First-principles data

Crystal & Case & Theory & Remark & ⁷¹Ga NMR quadrupolar coupling parameter C_Q [MHz] & Electric-field-gradient (EFG) asymmetry η \\
\hline
low-density a-InGaZnO4 model with ρ = 4.75 g·cm⁻³ & Ga atom (with a share of the trapped electrons; neighbours O at 1.85, 1.87 and 1.92 Å; nearest metal In at 2.78 Å; 1.47 Å from the defect) at an O vacancy (charge 0; the missing O was bonded to 1 In, 1 Ga and 1 Zn; nearest metals Ga at 1.5 Å, In at 1.9 Å, Zn at 2.2 Å, Ga at 3.3 Å and Ga at 3.4 Å) & r²SCAN & such values missed their lab check; a learned potential made the glass & -12.5 & 0.74 \\